DFT results

| crystal | symmetry | case | theory | mean ε_trans [%] |
|---|---|---|---|---|
| 2H-SnS2 | P-3m1 | -1.2% uniaxial strain along [1-100] | PBE+D3(BJ) | 0.344 |